{"compound": "ordered LiAlSi0.5Ge1.5O6", "space_group": "No. 1", "system": "+0.8% strain applied along the [100] axis", "method": "PET-OMat-S (machine-learned potential)", "energy relative to the unstrained cell [meV/atom]": 0.368, "uniaxial stress, positive in tension [GPa]": 1.304}
{"compound": "enargite-type copper selenophosphate", "system": "under biaxial strain of -1% in the (100) plane", "method": "r²SCAN", "energy relative to the unstrained cell [meV/atom]": 1.879, "mean in-plane stress, positive in tension [GPa]": -1.300}
{"compound": "MgGeN2 (magnesium germanium nitride)", "space_group": "No. 156", "system": "-1.5% strain applied along the [0001] axis", "method": "DFT-LDA", "energy relative to the unstrained cell [meV/atom]": 2.309, "uniaxial stress, positive in tension [GPa]": -4.154}
{"compound": "NbTa5C6", "space_group": "No. 47", "system": "under biaxial strain of +3% in the (001) plane", "method": "CHGNet 0.3.0 (machine-learned potential)", "energy relative to the unstrained cell [meV/atom]": 16.61, "mean in-plane stress, positive in tension [GPa]": 8.372}
{"compound": "ZnIn2S4 (ZIS)", "space_group": "No. 227", "system": "+0.8% strain applied along the [111] axis", "method": "PET-OMAD-S (machine-learned potential)", "energy relative to the unstrained cell [meV/atom]": 0.448, "uniaxial stress, positive in tension [GPa]": 0.878}
{"compound": "Cu2WS4", "space_group": "P-42m", "system": "-1.5% biaxial strain in the (001) plane", "method": "rev-vdW-DF2", "energy relative to the unstrained cell [meV/atom]": 4.153, "mean in-plane stress, positive in tension [GPa]": -1.869}
{"compound": "ordered Mg0.25Zn0.75O", "space_group": "No. 38", "system": "-0.8% strain applied along the [010] axis", "method": "GGA-PBEsol", "energy relative to the unstrained cell [meV/atom]": 0.300, "uniaxial stress, positive in tension [GPa]": -0.915}
{"compound": "Sb2SeTe2", "system": "nanosheet, -1% in-plane biaxial strain", "method": "PET-OMat-S (machine-learned potential)", "energy relative to the unstrained cell [meV/atom]": 1.352, "mean in-plane stress, positive in tension [N/m]": -0.687}
{"compound": "ordered TlCl0.5I0.5", "space_group": "No. 38", "system": "under biaxial strain of -2.4% in the (001) plane", "method": "rev-vdW-DF2", "energy relative to the unstrained cell [meV/atom]": 5.854, "mean in-plane stress, positive in tension [GPa]": -1.058}
{"compound": "Ta2O5", "space_group": "Cmmm", "system": "-2% uniaxial strain along [010]", "method": "GGA-PBEsol", "energy relative to the unstrained cell [meV/atom]": 4.746, "uniaxial stress, positive in tension [GPa]": -5.834}
{"compound": "GeSSe", "system": "nanosheet, +4% in-plane biaxial strain", "method": "GGA-PBEsol", "remark": "doubtful: it includes the strain energy of another functional's geometry", "energy relative to the unstrained cell [meV/atom]": 57.28}
{"compound": "WMoS4", "system": "sheet, +1.5% uniaxial strain in its plane, at right angles to a shortest lattice vector", "method": "PET-OMat-S (machine-learned potential)", "energy relative to the unstrained cell [meV/atom]": 2.338, "uniaxial stress, positive in tension [N/m]": 1.722}
{"compound": "PtKS6I", "space_group": "No. 149", "system": "under biaxial strain of -0.75% in the (10-10) plane", "method": "GGA-PBEsol", "energy relative to the unstrained cell [meV/atom]": 0.382, "mean in-plane stress, positive in tension [GPa]": -0.247}
{"compound": "ordered K0.5Na0.5TaO3", "space_group": "No. 123", "system": "(110) plane strained biaxially by +2.4%, remaining dimensions unchanged", "method": "GGA-PBE", "energy relative to the unstrained cell [meV/atom]": 19.05, "mean in-plane stress, positive in tension [GPa]": 9.710}
{"compound": "RuPdSi2", "space_group": "No. 11", "system": "(001) plane strained biaxially by +2%, remaining dimensions unchanged", "method": "GGA-PBE", "energy relative to the unstrained cell [meV/atom]": 13.25, "mean in-plane stress, positive in tension [GPa]": 7.181}
{"compound": "GaCu2Ag3Ni2", "space_group": "No. 47", "system": "under biaxial strain of -3% in the (001) plane", "method": "PET-OMat-S (machine-learned potential)", "energy relative to the unstrained cell [meV/atom]": 8.240, "mean in-plane stress, positive in tension [GPa]": -3.440}
{"compound": "kyanite (Al2SiO5)", "system": "-1.5% strain applied along the [001] axis", "method": "rigid-ion Morse (force field)", "energy relative to the unstrained cell [meV/atom]": 1.613, "uniaxial stress, positive in tension [GPa]": -3.834}
{"compound": "W2TaN3", "space_group": "No. 155", "system": "(0001) plane strained biaxially by +3%, remaining dimensions unchanged", "method": "MACE-MPA-0 (machine-learned potential)", "energy relative to the unstrained cell [meV/atom]": 47.51, "mean in-plane stress, positive in tension [GPa]": 21.06}
{"compound": "Fe7Co", "space_group": "Im-3m", "system": "+2% biaxial strain in the (001) plane, other dimensions held", "method": "SevenNet-l3i5 (machine-learned potential)", "energy relative to the unstrained cell [meV/atom]": 15.29, "mean in-plane stress, positive in tension [GPa]": 9.909}
{"compound": "Al2InGa3As6", "space_group": "P31m", "system": "+0.8% biaxial strain in the (0001) plane", "method": "MACE-MPA-0 (machine-learned potential)", "energy relative to the unstrained cell [meV/atom]": 1.352, "mean in-plane stress, positive in tension [GPa]": 1.085}
{"compound": "VAl3O6", "space_group": "R3", "system": "-3% biaxial strain in the (0001) plane", "method": "PET-OMat-S (machine-learned potential)", "energy relative to the unstrained cell [meV/atom]": 26.52, "mean in-plane stress, positive in tension [GPa]": -15.97}
{"compound": "Ge2PBr", "system": "nanosheet, +1% in-plane biaxial strain", "method": "DFT-LDA", "energy relative to the unstrained cell [meV/atom]": 1.250, "mean in-plane stress, positive in tension [N/m]": 0.964}
{"compound": "wurtzite gallium arsenide", "system": "-2.4% strain applied along the [1-100] axis", "method": "SevenNet-0 (machine-learned potential)", "energy relative to the unstrained cell [meV/atom]": 3.047, "uniaxial stress, positive in tension [GPa]": -1.692}
{"compound": "PdCo", "space_group": "No. 187", "system": "-0.75% strain applied along the [0001] axis", "method": "MACE-MPA-0 (machine-learned potential)", "energy relative to the unstrained cell [meV/atom]": 0.668, "uniaxial stress, positive in tension [GPa]": -2.126}